Simulation summary

crystal & space group & functional & remark & result \\
\hline
tetragonal TiCrAs & #129 & DFT (r2SCAN) & - & largest atomic magnetic moment 2.66 μ_B; magnetic polarization J 0.00 T; abs(P(E$_F$)) 0.0 %; ferromagnetic stabilization energy relative to the lowest competing magnetic order -329 meV per magnetic atom \\
monoclinic K$_2$Ni(PO$_4$)(OH) & #11 & DFT (r2SCAN) & - & largest atomic magnetic moment 1.64 μ_B; magnetic polarization J 0.00 T; ferromagnetic stabilization energy relative to the lowest competing magnetic order -8 meV per magnetic atom \\
triclinic Gd$_5$Cr$_3$O$_{12}$ & #2 & r²SCAN+U & - & largest atomic magnetic moment 6.85 μ_B; magnetic polarization J 0.19 T \\
rhombohedral Cu$_5$Ni$_3$O$_8$ & #166 & DFT (r2SCAN) & - & largest atomic magnetic moment 1.06 μ_B; magnetic polarization J 0.07 T; abs(P(E$_F$)) 99 %; ferromagnetic stabilization energy relative to the lowest competing magnetic order -31 meV per magnetic atom \\
triclinic Na$_3$FeO$_3$ & #2 & DFT (r2SCAN) & - & largest atomic magnetic moment 3.53 μ_B; magnetic polarization J 0.00 T; ferromagnetic stabilization energy relative to the lowest competing magnetic order -93 meV per magnetic atom \\
tetragonal EuMo$_2$Si$_2$C & #123 & DFT (r2SCAN) & - & largest atomic magnetic moment 6.57 μ_B; magnetic polarization J 0.79 T; abs(P(E$_F$)) 9 %; ferromagnetic stabilization energy relative to the lowest competing magnetic order 2 meV per magnetic atom \\
monoclinic K$_2$MnV$_4$O$_{12}$ & #14 & r²SCAN+U & the magnetic order is undecided & largest atomic magnetic moment 4.12 μ_B; magnetic polarization J 0.19 T; ferromagnetic stabilization energy relative to the lowest competing magnetic order 0.0 meV per magnetic atom \\
triclinic La$_5$CoSi$_4$ & #2 & DFT (r2SCAN) & - & largest atomic magnetic moment 1.45 μ_B; magnetic polarization J 0.00 T; abs(P(E$_F$)) 0.0 %; ferromagnetic stabilization energy relative to the lowest competing magnetic order -45 meV per magnetic atom \\
GdPd2Sb & Fm-3m & DFT (r2SCAN) & - & largest atomic magnetic moment 7.05 μ_B; magnetic polarization J 0.00 T; abs(P(E$_F$)) 0.0 %; ferromagnetic stabilization energy relative to the lowest competing magnetic order -4 meV per magnetic atom \\
monoclinic Cr$_3$F$_7$ & #15 & r²SCAN+U & - & largest atomic magnetic moment 3.06 μ_B; magnetic polarization J 0.00 T; ferromagnetic stabilization energy relative to the lowest competing magnetic order -9 meV per magnetic atom \\
tetragonal FeThN$_2$ & #123 & DFT (r2SCAN) & - & largest atomic magnetic moment 2.46 μ_B; magnetic polarization J 0.61 T; abs(P(E$_F$)) 38 %; ferromagnetic stabilization energy relative to the lowest competing magnetic order 23 meV per magnetic atom \\
trigonal EuGe$_2$ & #164 & DFT (PBE) & - & largest atomic magnetic moment 6.74 μ_B; magnetic polarization J 1.12 T; abs(P(E$_F$)) 55 %; ferromagnetic stabilization energy relative to the lowest competing magnetic order 2 meV per magnetic atom \\